Computed values

We ran PET-OMat-S+D3(BJ) (machine-learned potential) on a germanium-on-bismuth substitution (GeBi) in a sheet of Bi1 Si1 Te3 (1 of 6 replaced) and found that its substitution energy is 0.45 eV.
When a (001) film of NiAu2 (about 13 Å thick) is calculated with PBEsol+DMFT, the long-time d-shell moment in the paramagnet (maximum over sites) is 0.473 μB, the highest instantaneous on-site magnetic moment of the d electrons is 1.018 μB and the quasiparticle mass enhancement is 2.768.
When the (112̄0) Ag2 Cl6 Mn1 Pb1 surface (No. 148) (d_slab = 13.3 Å) is calculated with PET-OMat-S (machine-learned potential), the γ_surf is 0.11 J/m2.
We ran MACE-MPA-0 (machine-learned potential) on ordered Hf₀.₇₅Zr₀.₂₅Fe (No. 123) and found that its formation enthalpy is -0.28 eV/atom.
We ran HISS on the (111) Rh1 Sr2 surface (No. 225) (d_slab = 8.3 Å) and found that its calculated band gap E_g is 0.00 eV.
When Au10 Co2 In3 Sn1 (No. 8) is calculated with GGA-PBEsol, the V/N is 17.2 A^3/atom.
When O1 Zr2 (No. 58) is calculated with MACE-MPA-0 (machine-learned potential) (remark: doubtful: it relaxed to a cell whose proportions differ from the given one's by over 8%), the formation enthalpy is -1.87 eV/atom.
When a neutral vacant tin site (VSn) (site 1 of 5) in La3 Sc1 Sn12 (No. 123) (32-atom cell, chemical potentials of the pure elements) is calculated with PET-OMAD-S (machine-learned potential), the defect formation energy is 0.52 eV.
When a (101)-oriented surface of HfO₂ (hafnium oxide) (No. 137) (d_slab = 8.8 Å) is calculated with HSE06, the γ_surf is 1.20 J/m2.
We ran GGA-PBEsol on a neutral vacant gold site (VAu) in Au3 Ga6 Sr2 (No. 157) (calculated in a cell of 33 atoms) and found that its density of states within about 0.4 eV of the Fermi energy is 0.418 states/eV per atom.
We ran PET-MAD-S 1.6 (machine-learned potential) on the (112̄0) F6 Ra1 W1 surface (No. 166) (d_slab = 3.8 Å) and found that its γ_surf is 0.36 J/m2.
We ran optB88-vdW on a lead-on-aluminum substitution (PbAl) in Al4 Ba1 Zn3 (No. 123) (1 of 16 replaced) and found that its density of states within about 0.4 eV of the Fermi energy is 0.339 states/eV per atom.
We ran GGA-PBEsol on a barium-on-cesium substitution (BaCs) in Cl2 Cs1 (No. 139) (1 of 10 replaced) and found that its total magnetic moment per cell is 1 μB and its maximum local spin moment is 0.418 μB.
When the (100) Pt1 V7 surface (No. 139) (d_slab = 4.2 Å) is calculated with HSE06, the density of states within about 0.2 eV of the Fermi energy is 1.095 states/eV per atom.
We ran GGA-PBEsol on Hf3Ni2Zn9 (Immm) and found that its formation enthalpy is -0.25 eV/atom.
We ran r2SCAN+SOC on Ba2 Ga3 Si1 (No. 187) and found that its density of states within about 0.4 eV of the Fermi energy is 0.504 states/eV per atom.
When the (110) Mo2 Ni1 Rh1 surface (No. 47) (d_slab = 11.0 Å) is calculated with vdW-DF-cx (remark: doubtful: it includes the strain energy of another functional's geometry), the γ_surf is 2.99 J/m2.
We ran r2SCAN+D3(BJ) on Ba4 Bi4 Ge1 Sn1 (No. 8) (remark: doubtful: it includes the strain energy of another functional's geometry) and found that its alloy formation enthalpy from the C2/m parent compounds Ba₂GeBi₂ and Ba₂SnBi₂ is 2.474 meV per atom.
When a lead-on-indium substitution (PbIn) (8-fold site) in In3 La3 Zn8 (No. 12) (1 of 6 replaced) is calculated with BEEF-vdW (remark: doubtful: it includes the strain energy of another functional's geometry), the substitution energy is 0.26 eV.
We ran HSE06 on a selenium-on-arsenic substitution (SeAs) (site 1 of 4) in Al4 As4 Ga1 N1 (No. 8) (1 of 20 replaced) (remark: doubtful: it includes the strain energy of another functional's geometry) and found that its substitution energy is 0.10 eV.
When a 2D slab of Pt3 S2 Se6 Sn1 is calculated with LDA (remark: doubtful), the ionization potential (IP) is 5.79 eV.
We ran r²SCAN on a neutral tin-on-thallium antisite defect (SnTl) in S3 Sn2 Tl2 (No. 15) (calculated in a cell of 28 atoms) and found that its average nearest-neighbor outward relaxation at the defect site is -0.104 Å and its largest atomic shift in the host crystal is 0.305 Å.
We ran r²SCAN on a neutral native gallium interstitial (Gaᵢ) in Ga1 Pt2 Si1 (No. 11) (calculated in a cell of 32 atoms) and found that its density of states within about 0.4 eV of the Fermi energy is 0.205 states/eV per atom.
We ran HSE06 on orthorhombic perovskite potassium niobate and found that its a is 3.946 Å, its cell parameter along the b axis is 5.714 Å, its c-axis lattice parameter is 5.747 Å, its ρ is 4.614 g/cm3, its average nearest-neighbour interatomic distance is 2.057 Å and its mean interatomic distance between niobium and its 6 nearest neighbouring atoms is 2.015 Å. Measurements on it find a = 4.007 Å (perovskite, on the paper's own axes) and a density of 4.621 g/cm³ (orthorhombic, single crystal).
When the (110) Ag1 Ga1 La1 Sc1 surface (No. 216) (d_slab = 12.6 Å) is calculated with HISS, the work function φ is 3.22 eV.
When Sn substituting for Si in CdSiPAs (I212121) (1 in 10) is calculated with LDA, the calculated widest DOS gap near the Fermi level E_F is 0.923 eV and the calculated HOMO-LUMO gap is 0.923 eV.
We ran HSE03 on the (100) surface of YPt2Cu (I4/mmm) (4.1 Å film) and found that its calculated band gap E_g is 0.00 eV.
When Ba1 Br6 Ca2 (No. 162) is calculated with HSE06, the calculated lowest direct bandgap is 5.904 eV.
We ran optB88-vdW on a zinc-on-palladium substitution (ZnPd) (site 4 of 4) in Ga1 Pd9 Sn2 (No. 123) (x_Zn = 11.1%) and found that its density of states within about 0.4 eV of the Fermi energy is 0.327 states/eV per atom.
When the (0001) Au2 Mg4 Pd1 surface (No. 166) (d_slab = 14.6 Å) is calculated with r²SCAN, the γ_surf is 0.86 J/m2.
When Sr5SnS6 (C2/m) is calculated with SOGGA, the V/N is 26.1 A^3/atom.
When Cr5NiS8 (P-1) is calculated with vdW-DF-cx (remark: not the ground state), the magnetic moment is 0.82 Bohr magnetons per atom.